DFT results

| compound | symmetry | case | method | remark | result |
|---|---|---|---|---|---|
| amorphous In-Ga oxide (In:Ga = 3:1) | - | In atom (bonded to 6 O; 2.89 Å from the defect) at interstitial H (charge -1; as a hydroxyl; nearest metals Ga at 2.5 Å, In at 2.6 Å, In at 2.9 Å, Ga at 3.0 Å and In at 3.1 Å) | HSE06 on r2SCAN geometries | such values missed their lab check, which had only other elements; a learned potential made the glass; metals trap two of the electrons, and in HSE06 such forms are almost never as stable as charge +1; the sign means little, as η is near 1 | C_Q (e²qQ/h) of ¹¹⁵In -161 MHz |
| a-Si₃N₄ with 4.3 NH₂/nm² and 4.3 NH/nm² | - | reaction Si(nBu)(OH)3 → C4H11O3Si* + H* (by O-H scission, opening one of the surface's Si-N bonds; Si(nBu)(OH)3 = butyltrihydroxysilane), 1.16 nm² supercell | rev-vdW-DF2//r2SCAN+rVV10 | not checked against measurements; its edge-sharing tetrahedra may be unusually reactive; one patch of a glass that a learned potential made; the slab has a lower form | energy of the adsorbed products relative to the separated reactants, with surface annealing -1.93 eV |
| gaseous Ge(dmamp) | - | name: (1-dimethylamino-2-methyl-2-propoxo)germanium | ωB97M-V//ωB97X-D3(BJ) | - | cation relaxation energy (E_relaxed − E_neutral geometry) -0.26 eV |
| a free-standing (101) film of 4 cation layers cut from polar orthorhombic (Pca21) Hf0.5Zr0.5O2 | - | polar axis c, Hf and Zr in alternate planes, with 1 × (F⁻ added on the positive face and O replaced by F on the negative face) per 37 Å² cell | r2SCAN+rVV10 | not checked against measurements | deviation of the cation interplanar spacing d_1,2 from its bulk value (planes indexed from the surface with positive polarization charge) -11.5 %; deviation of the cation interplanar spacing d_2,3 from its bulk value (planes indexed from the surface with positive polarization charge) 8.4 %; deviation of the cation interplanar spacing d_3,4 from its bulk value (planes indexed from the surface with positive polarization charge) -13.5 % |
| N-modified Cu(100) (adatom coverage 0.25 ML) | - | - | r2SCAN+rVV10 | the added element's arrangement is assumed | mean d-band energy of surface-layer Cu relative to the Fermi energy -2.86 eV |
| H/Si(110) (1 H on each first-layer Si) | - | reaction Si-H* + SiH3Cl → Si-SiH2Cl* + H2, 1.25 nm² supercell | HSE06-D3(BJ)//r2SCAN+rVV10 | not checked against measurements | ΔE, separated reactants → adsorbed products -0.34 eV; reaction energy to the fully separated products, referenced to the separated reactants -0.28 eV; energy required to desorb the gaseous product 0.06 eV |
| the reaction MoO2Cl2* → MoOCl2* + O* on Mo(110) | - | - | r2SCAN+rVV10//rev-vdW-DF2 | the same calculation in rev-vdW-DF2 missed its lab check; the saddle has no imaginary mode on a rigid slab; it probably has a faster way to split; further bonds break past the saddle | E_a from the adsorbed reactant 0.36 eV; transition-state level on the energy profile, with the gas-phase reactant as zero -5.21 eV |
| gas-to-solid reaction forming one TaSi₂(s) from TaI₅(g) and 13/4 SiH₂Cl₂(g), with 5/4 SiI₄(g) and 13/2 HCl(g) as by-products | - | - | r2SCAN+rVV10//rev-vdW-DF2 | this method missed its lab check, putting depositions too far uphill | reaction energy without zero-point or thermal corrections 3.71 eV; thermodynamic driving force as ΔG of reaction at 200 °C, each gas at 1 bar 1.67 eV; thermodynamic driving force as ΔG of reaction at 300 °C, each gas at 1 bar 1.27 eV; thermodynamic driving force as ΔG of reaction at 400 °C, each gas at 1 bar 0.87 eV |
| dissociative electron ionisation of an isolated ZrCl₂Br₂ molecule into ZrCl₂Br⁺, atomic bromine and 2 outgoing electrons | - | - | r2SCAN-D4//ωB97X-D3(BJ) | not checked against measurements | minimum energy thermochemically required for the reaction at 0 K 12.00 eV |
| reaction Al(Me-amd)(CH3)2* → Al(Me-amd)(CH3)* + CH3* on Ru(0001) | - | Me-amd: N,N'-dimethylacetamidinate | rev-vdW-DF2 | - | Al-C bond length in the transition state (breaking bond) 3.22 Å; rigid-slab imaginary frequency at the first-order saddle point, given as a positive number 137 cm⁻¹; net Bader charge on the adsorbate in the activated complex -0.15 e; ZPE correction to the forward barrier -0.05 eV |
| cubic Ge (germanium) | Fd3̄m | Ge vacancy at the Lomer dislocation, Burgers vector 1/2⟨110⟩, line along ⟨110⟩, glide plane (001), core structure: 5/7 ring, one defect per 16.1 Å of line | dielectric-dependent r2SCAN hybrid on r2SCAN geometries | the same calculation in r2SCAN missed its lab check in Si; an electronic state is unsure; the crystal between the cell's cores is strongly sheared | dislocation binding energy of the defect with charge 0, positive if attractive 1.38 eV |
| wurtzite AlN | P63mc | Be on Al's site next to a vacancy of Al, net spin 1 μB at charge +1 and 0 μB at charge 0, in a metastable form at charge 0 | DD-r2SCAN | the same atoms are lower as another defect | ΔQ (+1/0) 1.25 amu^½ Å; largest atomic displacement between the +1 and 0 charge states 0.12 Å |